formula; symmetry; case; theory; mean Fermi velocity v_F [×10⁵ m/s]
lanthanum nickel dicarbide; Amm2, #38; r2SCAN-relaxed structure, a < b < c; r2SCAN with spin–orbit coupling; 3.40